Relaxed structures from a DFT study of interstitial O near the interface of HfO2/SiO2 on Si0.5Ge0.5(001) strained to Si

They can include metastable forms and reference structures, such as a clean host or a free molecule. Learned potentials proposed many of the starting structures, and made any amorphous part.

A periodic cell (Ge40H4Hf33O131Si82), relaxed in HSE06:
290
Lattice="10.8885 0 0 0 10.8885 0 1.0953 -0.3708 38.3968" pbc="T T T"
O 2.853 2.743 0.027
O 8.32 8.123 0.078
Si 4.034 3.858 0.175
Si 1.976 7.062 0.247
Si 9.465 9.271 0.153
Si 4.04 9.442 0.231
Si 1.603 1.735 0.283
Si 7.483 1.808 0.443
Si 7.216 6.972 0.359
Si 9.113 3.612 0.451
Si 0.211 8.109 1.44
Si 2.841 0.093 1.5
Ge 5.604 8.231 1.537
Si 8.479 0.044 1.576
Si 5.648 2.752 1.553
Si 3.029 5.492 1.578
Ge 0.074 2.796 1.681
Si 8.313 5.412 1.685
Si 4.259 1.381 2.911
Si 9.773 6.789 2.93
Ge 1.547 9.515 2.884
Ge 7.019 9.605 2.946
Ge 1.555 4.2 2.975
Ge 4.323 6.84 3.031
Ge 9.755 1.317 3.112
Ge 6.934 4.091 3.067
Si 5.587 0.029 4.343
Si 2.922 2.747 4.295
Si 8.399 8.169 4.28
Si 8.363 2.737 4.416
Si 0.174 5.492 4.404
Si 2.929 8.227 4.353
Ge 0.266 10.836 4.449
Ge 5.642 5.487 4.497
Ge 1.625 1.41 5.793
Ge 6.981 1.363 5.757
Ge 4.194 4.091 5.791
Si 9.73 4.099 5.783
Ge 1.576 6.848 5.751
Ge 7.091 6.876 5.81
Ge 9.678 9.503 5.782
Si 4.279 9.555 5.768
Si 2.962 0.025 7.184
Si 8.36 0.03 7.16
Ge 5.62 2.744 7.181
Si 11.067 2.731 7.166
Si 8.409 5.449 7.19
Si 2.912 5.508 7.181
Si 5.643 8.205 7.159
Ge 11.077 8.164 7.202
Si 9.706 1.37 8.546
Ge 1.568 4.107 8.545
Si 4.315 6.821 8.537
Ge 4.275 1.387 8.63
Ge 7.009 4.118 8.596
Ge 9.706 6.81 8.641
Ge 1.573 9.565 8.585
Ge 7.029 9.551 8.57
Si 10.998 -0.011 9.942
Si 3.01 8.194 9.908
Ge 5.692 0.035 10.029
Si 8.356 2.697 9.955
Si 2.953 2.82 9.983
Ge 11.104 5.434 10.026
Si 5.611 5.471 9.979
Si 8.359 8.21 10.017
Ge 1.543 1.375 11.207
Ge 1.693 6.839 11.318
Si 4.324 4.125 11.428
Ge 9.636 4.08 11.379
Ge 6.966 6.841 11.387
Ge 4.306 9.534 11.4
Si 9.688 9.545 11.425
Ge 7.058 1.387 11.499
Si 2.92 0.105 12.627
Si 11.169 8.178 12.636
Ge 11.035 2.633 12.673
Si 3.009 5.52 12.798
Si 8.317 5.49 12.779
Si 8.331 -0.068 12.936
Si 5.643 2.763 12.862
Ge 5.652 8.195 12.924
Ge 1.589 4.044 13.952
Si 9.912 6.747 13.967
Ge 1.6 9.608 13.993
Si 4.229 1.353 14.127
Ge 9.728 1.307 14.24
Ge 6.977 4.16 14.286
Ge 4.195 6.898 14.392
Ge 6.922 9.597 14.518
O 9.35 7.817 15.087
Si 10.955 5.171 15.289
Si 2.629 2.513 15.354
Si 0.524 0.199 15.469
Si 8.694 3.006 15.478
Si 3.21 8.809 15.53
Si 4.957 10.499 15.514
Si 5.856 5.796 15.651
O 1.569 1.385 15.873
O 9.827 4.119 15.906
Si 8.066 8.071 16.021
O 7.084 6.787 16.057
H 0.752 5.866 16.4
O 3.025 3.336 16.7
O 8.138 2.269 16.822
H 5.218 0.089 16.901
O 11.159 10.308 16.886
O 2.416 8.695 16.992
O 5.162 5.419 17.069
O 8.652 8.211 17.54
Si 1.226 9.412 17.856
Si 2.555 3.429 18.247
Si 7.857 2.751 18.338
O 6.441 3.533 18.296
O 9.993 5.999 18.326
O 1.045 4.063 18.374
Si 5.304 4.661 18.477
O 11.136 8.329 18.546
Si 9.708 7.573 18.603
O 9.209 3.546 18.79
O 2.619 1.95 18.866
O 3.795 4.246 18.931
Si 10.478 4.572 18.957
O 1.931 10.303 19.008
O 7.529 1.504 19.286
O 5.927 5.59 19.648
Si 2.041 0.807 19.831
O 9.015 7.751 20.075
O 11.431 1.313 20.218
O 6.69 10.097 20.326
O 10.694 4.784 20.534
Si 7.547 0.574 20.594
O 9.132 0.275 20.837
O 2.924 0.644 21.167
Si 6.386 5.216 21.158
Si 10.4 1.067 21.409
O 7.831 4.568 21.432
Hf 6.012 8.818 21.647
Si 9.199 8.018 21.652
O 5.279 4.194 21.788
O 6.392 6.685 21.86
O 7.056 1.257 21.963
O 3.247 5.8 22.015
O 10.344 8.997 22.025
O 10.043 2.451 22.248
Hf 9.723 4.5 22.165
O 4.167 8.258 22.221
O 7.845 8.583 22.448
O 2.849 3.19 22.503
Si 3.884 4.409 22.538
O 9.339 6.604 22.486
O 1.568 7.758 22.492
O 11.092 0.329 22.675
Si 3.023 7.231 22.717
O 5.43 10.282 22.918
Hf 3.134 1.08 23.083
O 11.282 4.832 23.492
Hf 0.724 9.283 23.496
O 2.624 10.007 23.615
Hf 7.57 6.656 23.702
Hf 6.584 0.877 23.857
O 4.883 1.953 23.909
O 1.607 1.857 24.073
O 3.84 4.633 24.192
O 6.467 5.024 24.176
Hf 10.451 1.581 24.299
O 8.416 2 24.346
O 8.856 4.883 24.307
O 3.35 7.249 24.389
O 5.877 7.629 24.411
Hf 1.85 3.865 24.526
Hf 4.454 9.232 24.481
O 11.472 7.865 25.011
O 10.661 -0.241 25.079
Hf 10.426 6.068 25.067
O 8.732 7.468 25.144
O 6.236 10.181 25.232
Hf 5.041 5.938 25.344
O 3.729 0.344 25.434
Hf 7.503 3.627 25.363
O 11.015 3.091 25.606
O 1.378 5.516 25.795
O 6.575 1.703 25.86
Hf 4.537 2.205 26.048
O 2.722 3.039 26.24
O 5.587 4.028 26.285
Hf 2.161 7.343 26.359
O 3.717 8.795 26.378
O 6.708 6.286 26.673
O 3.754 6.048 26.855
O 8.625 9.793 26.866
O 9.803 6.024 26.951
Hf 6.843 -0.222 27.092
Hf 8.312 7.603 27.137
Hf 10.543 10.454 27.136
O 1.474 0.796 27.206
O 1.292 9.145 27.223
O 7.994 3.773 27.256
Hf 3.035 10.492 27.268
O 9.945 1.48 27.386
Hf 0.952 2.734 27.508
O 4.705 0.93 27.699
O 6.521 8.847 27.902
Hf 6.522 4.938 28.244
O 1.95 6.923 28.415
O 9.984 7.956 28.373
O 7.275 1.163 28.519
O 10.399 3.934 28.543
Hf 8.887 2.519 28.724
O 2.254 3.809 28.666
O 4.919 3.708 28.825
Hf 3.391 5.492 28.84
O 8.038 6.191 28.89
Hf 9.972 5.877 29.09
O 5.23 6.422 29.186
O 2.784 9.734 29.228
O 10.636 10.351 29.212
Hf 0.842 8.53 29.324
Hf 5.61 1.905 29.541
O 0.938 1.889 29.701
Hf 5.787 8.355 29.732
O 7.312 3.483 29.752
O 5.424 10.502 29.989
O 3.748 1.526 30.242
Hf 2.375 2.988 30.543
O 11.08 6.951 30.457
O 9.282 1.888 30.61
O 2.911 5.125 30.721
O 7.398 8.229 30.715
Hf 10.909 0.504 30.926
Hf 3.633 10.387 30.868
O 9.559 4.663 31.095
O 4.435 8.5 31.237
O 0.907 9.374 31.23
O 5.871 2.512 31.585
Hf 7.945 3.254 31.741
O 1.963 0.859 31.941
O 1.083 3.7 32.001
Si 10.602 4.506 32.306
Si 7.733 8.422 32.28
O 3.527 3.402 32.403
O 7.095 4.937 32.429
O 9.19 7.859 32.542
Hf 11.178 7.876 32.485
O 9.897 0.115 32.618
O 2.418 7.228 32.6
O 7.485 9.966 32.657
Hf 2.533 5.201 32.798
Si 4.846 2.613 32.852
O 7.828 1.719 32.973
O 11.259 5.821 32.956
O 3.235 9.854 33.036
O 6.528 7.605 33.097
O 4.269 1.132 33.215
Si 8.428 0.261 33.263
Si 2.762 0.486 33.329
O 4.755 5.967 33.287
Hf 4.08 7.966 33.298
O 9.798 3.587 33.41
Si 6.402 5.956 33.436
O 5.446 3.322 34.19
O 11.208 8.723 34.278
O 1.939 0.789 34.644
O 2.462 5.221 34.757
O 7.211 5.859 34.848
O 8.281 0.075 34.884
Si 10.009 3.436 35.069
O 3.444 7.634 35.155
O 11.531 2.882 35.422
O 8.814 2.51 35.596
O 9.66 4.915 35.599
O 9.289 7.466 35.594
O 3.504 2.538 35.671
Si 5.129 2.798 35.716
Si 10.781 8.145 35.711
O 6.216 1.575 35.843
Si 1.977 1.953 35.78
Si 8.516 6.061 35.805
Si 2.472 6.471 35.775
Si 7.826 1.25 35.891
O 11.857 6.997 36.072
O 5.463 3.789 36.968
O 10.835 9.22 36.958
O 1.9 1.241 37.231
O 2.898 5.898 37.236
O 7.909 5.97 37.306
O 8.148 0.792 37.394
H 5.738 9.618 37.384
H 10.675 3.655 37.513
O 4.011 7.957 38.221

A periodic cell (Ge40H4Hf33O131Si82), relaxed in HSE06:
290
Lattice="10.8885 0 0 0 10.8885 0 1.0953 -0.3708 38.3968" pbc="T T T"
O 2.814 2.776 0.028
O 8.275 8.162 0.068
Si 9.434 9.295 0.143
Si 4.004 3.881 0.172
Si 1.939 7.085 0.246
Si 3.992 9.472 0.224
Si 1.571 1.76 0.282
Si 7.183 6.999 0.348
Si 7.452 1.836 0.441
Si 9.075 3.645 0.447
Si 0.168 8.132 1.439
Si 2.801 0.122 1.502
Si 5.611 2.777 1.55
Ge 5.561 8.256 1.518
Si 8.447 0.072 1.567
Si 2.996 5.519 1.574
Ge 10.923 2.825 1.671
Si 8.272 5.443 1.683
Si 4.214 1.415 2.91
Si 9.722 6.825 2.933
Ge 1.498 9.549 2.881
Ge 6.971 9.64 2.925
Ge 1.51 4.235 2.965
Ge 4.279 6.877 3.025
Ge 9.711 1.352 3.107
Ge 6.887 4.127 3.063
Si 5.54 0.059 4.331
Si 2.87 2.784 4.289
Si 8.339 8.211 4.272
Si 2.881 8.261 4.347
Ge 0.216 -0.016 4.447
Si 8.317 2.773 4.409
Si 0.128 5.526 4.397
Ge 5.592 5.523 4.494
Ge 6.929 1.397 5.743
Ge 1.525 6.885 5.746
Ge 1.568 1.456 5.789
Ge 4.137 4.13 5.785
Si 9.676 4.142 5.775
Ge 7.021 6.932 5.806
Ge 9.621 9.54 5.774
Si 4.225 9.596 5.76
Si 2.906 0.068 7.171
Si 8.302 0.067 7.152
Ge 5.566 2.777 7.164
Si 11.01 2.78 7.167
Si 2.852 5.544 7.18
Si 8.353 5.511 7.166
Si 5.563 8.246 7.173
Ge 11.021 8.202 7.192
Si 9.64 1.417 8.534
Ge 6.942 4.187 8.55
Ge 4.212 1.431 8.616
Ge 1.503 4.16 8.557
Ge 9.653 6.849 8.636
Si 4.218 6.868 8.559
Ge 1.511 9.613 8.568
Ge 6.967 9.592 8.566
Si 10.944 0.037 9.922
Si 8.3 2.795 9.903
Si 2.879 8.225 9.939
Ge 5.622 0.078 10.015
Si 2.893 2.863 9.978
Si 5.541 5.507 9.959
Si 8.305 8.248 10.006
Ge 11.038 5.486 10.051
Ge 1.48 1.421 11.2
Ge 6.967 1.529 11.407
Ge 9.579 4.112 11.393
Si 4.236 4.194 11.423
Ge 6.934 6.837 11.355
Ge 1.53 6.925 11.418
Ge 4.231 9.559 11.371
Si 9.63 9.604 11.401
Si 2.843 0.123 12.599
Ge 10.994 2.675 12.696
Si 8.299 0.119 12.77
Si 5.557 2.832 12.845
Si 8.258 5.506 12.802
Si 2.92 5.581 12.812
Ge 5.592 8.181 12.846
Si 10.975 8.248 12.793
Ge 1.495 4.132 13.998
Ge 1.552 9.653 14.021
Si 4.124 1.409 14.072
Si 9.636 6.856 14.155
Ge 6.799 9.819 14.192
Ge 9.694 1.319 14.251
Ge 6.922 4.171 14.302
Ge 4.174 6.921 14.382
Si 10.839 5.264 15.323
Si 2.558 2.559 15.352
Si 4.916 10.573 15.438
Si 0.491 0.215 15.529
Si 8.657 3.016 15.484
Si 3.22 8.846 15.493
O 7.963 9.309 15.481
Si 5.841 5.836 15.654
O 1.488 1.454 15.906
O 9.753 4.161 15.924
Si 8.348 7.808 15.892
O 7.002 6.91 16.02
H 0.692 5.907 16.428
O 3.112 3.281 16.7
H 5.302 0.14 16.802
O 8.168 2.24 16.83
O 11.208 10.289 16.946
O 2.495 8.72 16.982
O 5.199 5.427 17.088
O 9.012 7.859 17.37
Si 1.309 9.387 17.885
Si 2.684 3.326 18.259
O 6.569 3.579 18.302
Si 7.93 2.709 18.357
O 1.164 3.902 18.411
O 10.222 5.841 18.443
Si 5.386 4.656 18.482
Si 9.922 7.411 18.614
O 11.308 8.238 18.586
O 9.326 3.412 18.827
O 2.781 1.848 18.878
O 3.903 4.168 18.939
Si 10.623 4.394 19.035
O 2.004 10.254 19.057
O 7.525 1.479 19.297
O 5.967 5.59 19.668
Si 2.147 0.758 19.869
O 9.126 7.677 20.025
O 0.66 1.307 20.252
O 6.766 10.049 20.323
Si 7.622 0.528 20.588
O 10.83 4.59 20.611
O 9.223 0.261 20.768
O 3.018 0.588 21.21
Si 6.436 5.182 21.166
Si 10.476 1.031 21.403
O 7.885 4.532 21.422
Si 9.271 7.958 21.611
Hf 6.07 8.782 21.645
O 5.337 4.151 21.797
O 6.438 6.646 21.877
O 7.162 1.183 21.982
O 3.31 5.756 22.022
O 10.408 8.945 21.993
Hf 9.765 4.438 22.195
O 4.222 8.221 22.228
O 10.082 2.389 22.272
O 7.916 8.53 22.405
O 2.905 3.146 22.523
Si 3.942 4.364 22.55
O 9.396 6.552 22.462
O 1.623 7.708 22.493
O 11.138 0.276 22.676
Si 3.081 7.188 22.718
O 5.494 10.242 22.921
Hf 3.191 1.039 23.126
O 11.328 4.796 23.509
Hf 0.77 9.236 23.485
O 2.669 9.956 23.626
Hf 7.631 6.624 23.695
Hf 6.642 0.841 23.868
O 4.952 1.928 23.912
O 1.644 1.82 24.08
O 3.894 4.593 24.204
O 6.521 4.998 24.181
Hf 10.496 1.537 24.301
O 8.905 4.852 24.313
O 8.462 1.976 24.362
O 3.408 7.207 24.391
O 5.937 7.601 24.408
Hf 1.896 3.829 24.533
Hf 4.508 9.189 24.472
O 11.522 7.825 25.007
Hf 10.478 6.032 25.079
O 8.784 7.44 25.14
O 10.695 10.602 25.077
O 6.272 10.155 25.242
Hf 5.092 5.912 25.343
O 3.763 0.336 25.413
Hf 7.55 3.599 25.372
O 11.056 3.058 25.61
O 1.427 5.482 25.809
O 6.624 1.673 25.876
Hf 4.587 2.187 26.05
O 2.766 3.005 26.248
O 5.635 4.004 26.289
Hf 2.209 7.316 26.359
O 3.758 8.777 26.369
O 6.749 6.266 26.678
O 3.806 6.027 26.858
O 8.656 9.767 26.868
O 9.84 5.996 26.957
Hf 6.877 -0.242 27.102
Hf 8.351 7.58 27.134
Hf 10.575 10.425 27.135
O 1.502 0.77 27.199
O 1.331 9.12 27.217
O 8.035 3.754 27.265
Hf 3.067 10.472 27.252
O 9.973 1.452 27.388
Hf 0.984 2.708 27.509
O 4.737 0.903 27.694
O 6.549 8.825 27.906
Hf 6.559 4.919 28.248
O 1.994 6.904 28.414
O 10.024 7.937 28.366
O 7.306 1.139 28.532
O 10.434 3.91 28.548
Hf 8.921 2.495 28.726
O 2.285 3.788 28.667
O 4.951 3.689 28.822
Hf 3.428 5.467 28.84
O 8.074 6.174 28.892
Hf 10.006 5.855 29.091
O 5.266 6.4 29.194
O 2.817 9.721 29.215
O 10.668 10.329 29.212
Hf 0.881 8.51 29.32
Hf 5.638 1.885 29.547
O 0.964 1.866 29.698
Hf 5.808 8.339 29.731
O 7.341 3.462 29.754
O 5.447 10.492 29.995
O 3.772 1.513 30.241
Hf 2.395 2.972 30.546
O 11.112 6.937 30.455
O 9.313 1.874 30.616
O 2.935 5.11 30.721
O 7.42 8.222 30.711
Hf 10.933 0.485 30.926
Hf 3.651 10.374 30.863
O 9.58 4.656 31.087
O 4.451 8.488 31.235
O 0.944 9.36 31.226
O 5.89 2.503 31.587
Hf 7.968 3.243 31.741
O 1.986 0.851 31.939
O 1.099 3.691 31.999
Si 10.62 4.5 32.301
Si 7.753 8.408 32.277
O 3.54 3.389 32.404
O 7.109 4.926 32.422
O 9.209 7.842 32.535
Hf 11.198 7.867 32.48
O 9.916 0.097 32.618
O 2.434 7.219 32.598
O 7.505 9.95 32.663
Hf 2.551 5.193 32.796
Si 4.863 2.606 32.853
O 7.848 1.705 32.967
O 11.277 5.813 32.953
O 3.255 9.847 33.037
O 6.542 7.592 33.087
O 4.288 1.126 33.223
Si 8.447 0.248 33.264
Si 2.781 0.479 33.329
O 4.766 5.957 33.28
Hf 4.096 7.959 33.295
O 9.804 3.586 33.401
Si 6.413 5.944 33.426
O 5.454 3.327 34.189
O 11.214 8.725 34.269
O 1.947 0.787 34.637
O 2.471 5.221 34.756
O 7.216 5.851 34.84
O 8.29 0.075 34.887
Si 10.009 3.438 35.062
O 3.455 7.63 35.151
O 11.53 2.883 35.413
O 8.811 2.516 35.586
O 9.663 4.918 35.592
O 9.29 7.468 35.583
O 3.503 2.538 35.664
Si 5.126 2.802 35.713
Si 10.781 8.15 35.702
O 6.213 1.579 35.836
Si 1.976 1.953 35.77
Si 8.518 6.063 35.797
Si 2.474 6.474 35.77
Si 7.824 1.255 35.883
O 11.859 7.004 36.062
O 10.825 9.227 36.948
O 5.45 3.795 36.966
O 1.884 1.249 37.224
O 2.886 5.908 37.238
O 7.902 5.979 37.295
O 8.136 0.809 37.391
H 5.682 9.652 37.375
H 10.637 3.686 37.508
O 3.955 7.994 38.219

A periodic cell (Ge40H4Hf33O131Si82, charge -1, net moment 1 μB), relaxed in HSE06:
290
Lattice="10.8885 0 0 0 10.8885 0 1.0953 -0.3708 38.3968" pbc="T T T"
O 2.863 2.713 0.002
O 8.33 8.095 0.052
Si 4.039 3.832 0.173
Si 1.978 7.039 0.247
Si 9.471 9.247 0.15
Si 4.044 9.416 0.231
Si 1.611 1.71 0.279
Si 7.486 1.784 0.443
Si 9.116 3.587 0.449
Si 7.223 6.951 0.354
Si 0.213 8.085 1.443
Si 2.845 0.067 1.5
Ge 5.611 8.206 1.534
Si 8.482 0.016 1.571
Si 5.65 2.725 1.55
Si 3.029 5.464 1.572
Ge 0.081 2.772 1.675
Si 8.316 5.389 1.681
Si 4.263 1.355 2.913
Si 9.773 6.764 2.934
Ge 1.552 9.49 2.887
Ge 7.026 9.578 2.947
Ge 1.56 4.173 2.978
Ge 4.328 6.81 3.023
Ge 9.762 1.289 3.105
Ge 6.939 4.064 3.064
Si 5.594 0.002 4.343
Si 2.925 2.719 4.301
Si 8.397 8.143 4.291
Si 2.936 8.194 4.35
Si 8.37 2.708 4.411
Si 0.178 5.467 4.405
Ge 5.644 5.457 4.492
Ge 0.268 10.812 4.45
Ge 6.991 1.335 5.756
Ge 1.627 1.384 5.8
Ge 4.2 4.064 5.795
Si 9.732 4.071 5.781
Ge 1.585 6.82 5.754
Ge 7.079 6.846 5.816
Si 4.285 9.524 5.763
Ge 9.686 9.476 5.787
Si 2.968 -0.012 7.179
Si 8.367 0.001 7.166
Ge 5.629 2.715 7.18
Si 11.069 2.709 7.174
Si 8.409 5.423 7.185
Si 2.913 5.475 7.19
Ge 11.092 8.142 7.207
Si 5.628 8.172 7.173
Ge 4.283 1.345 8.616
Si 9.713 1.344 8.555
Ge 1.571 4.08 8.562
Ge 7.013 4.093 8.594
Si 4.283 6.803 8.567
Ge 9.718 6.779 8.63
Ge 1.585 9.541 8.6
Ge 7.038 9.508 8.565
Ge 5.696 -0.009 10.013
Si 11.02 -0.029 9.957
Si 8.364 2.675 9.958
Si 2.954 2.761 9.976
Ge 11.099 5.414 10.04
Si 5.611 5.451 9.97
Si 2.965 8.158 9.975
Si 8.391 8.182 10.011
Ge 1.568 1.328 11.255
Si 4.328 4.071 11.387
Ge 9.643 4.055 11.393
Ge 1.593 6.843 11.416
Ge 7.015 6.791 11.358
Ge 4.316 9.507 11.409
Si 9.722 9.519 11.432
Ge 7.058 1.351 11.468
Si 2.921 0.031 12.695
Ge 11.05 2.618 12.698
Si 2.98 5.443 12.748
Si 5.686 2.761 12.817
Si 8.288 5.424 12.805
Si 11.093 8.199 12.829
Si 8.375 -0.072 12.893
Ge 5.715 8.16 12.876
Ge 1.537 4.081 14.001
Si 4.262 1.376 14.084
Si 9.659 6.829 14.124
Ge 4.187 6.862 14.225
Ge 1.726 9.489 14.153
Ge 9.746 1.287 14.262
Ge 6.838 4.243 14.303
Ge 7.035 9.541 14.455
Si 2.656 2.53 15.344
Si 10.856 5.234 15.304
Si 8.611 3.046 15.421
Si 0.588 0.174 15.517
Si 5.121 10.6 15.481
Si 8.247 7.837 15.766
O 1.611 1.392 15.88
O 9.777 4.12 15.897
Si 3.644 8.74 15.891
O 7.09 6.748 16.141
Si 5.47 6.599 16.171
H 0.712 5.859 16.419
O 3.078 3.312 16.716
H 5.506 0.271 16.81
O 8.093 2.292 16.785
O 4.848 7.972 16.813
O 11.194 10.357 16.978
O 2.475 8.795 17.07
O 5.106 5.391 17.16
O 8.97 8.093 17.238
Si 1.266 9.43 17.913
Si 2.584 3.366 18.248
Si 7.853 2.732 18.309
O 10.058 5.93 18.341
O 6.44 3.511 18.37
O 1.067 3.978 18.373
Si 5.286 4.619 18.531
Si 9.809 7.52 18.503
O 11.229 8.275 18.568
O 9.219 3.493 18.791
O 2.647 1.878 18.856
Si 10.507 4.492 18.946
O 3.795 4.163 19.005
O 1.907 10.266 19.145
O 7.552 1.463 19.246
O 5.907 5.565 19.695
Si 2.055 0.802 19.875
O 9.026 7.762 19.949
O 11.461 1.358 20.265
O 6.702 10.088 20.308
O 10.724 4.701 20.53
Si 7.562 0.565 20.566
O 9.147 0.272 20.83
O 2.945 0.663 21.214
Si 6.386 5.181 21.184
Si 10.405 1.065 21.416
O 7.834 4.544 21.464
Si 9.216 7.998 21.54
Hf 6.023 8.798 21.602
O 5.294 4.149 21.829
O 7.069 1.247 21.941
O 6.38 6.66 21.876
O 3.281 5.782 22.02
O 10.371 8.956 21.955
Hf 9.741 4.487 22.151
O 4.181 8.254 22.25
O 10.043 2.434 22.28
O 9.339 6.589 22.399
O 7.866 8.559 22.362
O 2.839 3.187 22.545
O 1.583 7.725 22.488
Si 3.896 4.388 22.558
O 11.073 0.301 22.683
Si 3.04 7.21 22.717
O 5.467 10.256 22.897
Hf 3.132 1.066 23.124
O 11.296 4.838 23.491
Hf 0.718 9.255 23.46
O 2.617 9.982 23.616
Hf 7.6 6.647 23.66
Hf 6.593 0.874 23.831
O 4.9 1.952 23.902
O 1.59 1.843 24.085
O 3.854 4.622 24.212
O 6.489 5.025 24.176
Hf 10.447 1.562 24.302
O 8.415 1.994 24.343
O 8.873 4.887 24.294
O 3.368 7.227 24.389
O 5.906 7.621 24.407
Hf 4.476 9.206 24.442
Hf 1.852 3.855 24.523
O 11.484 7.849 24.996
Hf 10.443 6.055 25.067
O 8.749 7.461 25.121
O 10.654 10.622 25.073
O 6.234 10.182 25.218
Hf 5.065 5.939 25.337
O 3.722 0.36 25.405
Hf 7.518 3.624 25.353
O 11.011 3.094 25.606
O 1.391 5.508 25.803
O 6.584 1.698 25.855
Hf 4.554 2.208 26.037
O 2.728 3.025 26.238
O 5.606 4.027 26.284
Hf 2.179 7.339 26.342
O 3.73 8.798 26.351
O 6.72 6.285 26.677
O 3.774 6.049 26.85
O 9.803 6.015 26.946
O 8.625 9.782 26.855
Hf 6.843 -0.225 27.075
Hf 8.32 7.596 27.117
Hf 10.546 10.436 27.122
O 1.473 0.786 27.191
O 8.007 3.767 27.249
O 1.303 9.135 27.207
Hf 3.041 10.489 27.238
O 9.947 1.466 27.372
Hf 0.958 2.725 27.496
O 4.713 0.916 27.68
O 6.519 8.844 27.889
Hf 6.532 4.929 28.237
O 1.966 6.921 28.404
O 9.995 7.952 28.355
O 7.281 1.153 28.509
O 10.406 3.925 28.537
Hf 8.894 2.508 28.71
O 2.258 3.806 28.655
O 4.927 3.696 28.815
Hf 3.4 5.487 28.827
O 8.047 6.185 28.887
Hf 9.978 5.87 29.078
O 5.24 6.412 29.182
O 2.795 9.732 29.205
O 10.646 10.342 29.204
Hf 0.855 8.522 29.309
Hf 5.618 1.892 29.534
O 0.948 1.881 29.689
O 7.321 3.473 29.743
Hf 5.792 8.349 29.718
O 5.43 10.5 29.985
O 3.753 1.518 30.227
O 11.088 6.945 30.442
Hf 2.385 2.984 30.53
O 9.293 1.879 30.597
O 2.922 5.118 30.71
O 7.404 8.226 30.7
Hf 10.92 0.496 30.913
Hf 3.634 10.378 30.853
O 9.568 4.654 31.087
O 4.438 8.492 31.222
O 0.927 9.365 31.217
O 5.879 2.502 31.575
Hf 7.956 3.245 31.731
O 1.972 0.85 31.929
O 1.092 3.692 31.989
Si 10.611 4.496 32.298
Si 7.742 8.412 32.265
O 3.537 3.393 32.39
O 7.103 4.927 32.416
O 9.2 7.85 32.521
Hf 11.189 7.869 32.474
O 9.906 0.101 32.603
O 2.426 7.219 32.588
O 7.494 9.956 32.645
Si 4.855 2.603 32.844
Hf 2.543 5.192 32.788
O 11.269 5.813 32.943
O 7.839 1.707 32.956
O 3.242 9.844 33.025
O 6.538 7.594 33.081
O 4.276 1.122 33.202
Si 8.438 0.25 33.252
Si 2.77 0.476 33.318
O 4.764 5.959 33.272
Hf 4.087 7.957 33.288
O 9.809 3.576 33.4
Si 6.411 5.945 33.424
O 5.453 3.311 34.182
O 11.209 8.714 34.265
O 1.945 0.776 34.631
O 2.476 5.21 34.743
O 7.219 5.848 34.834
O 8.291 0.064 34.871
Si 10.018 3.422 35.064
O 3.453 7.621 35.141
O 11.54 2.868 35.409
O 8.82 2.496 35.58
O 9.667 4.903 35.586
O 9.294 7.452 35.575
O 3.512 2.522 35.653
Si 5.136 2.782 35.711
Si 10.786 8.132 35.702
O 6.224 1.558 35.825
Si 1.985 1.936 35.774
Si 8.522 6.048 35.799
Si 2.481 6.457 35.767
Si 7.835 1.236 35.884
O 11.862 6.979 36.044
O 10.845 9.2 36.95
O 5.47 3.77 36.961
O 1.909 1.22 37.218
O 2.898 5.884 37.225
O 7.913 5.952 37.294
O 8.158 0.776 37.382
H 5.737 9.591 37.38
H 10.667 3.621 37.503
O 4.017 7.931 38.213
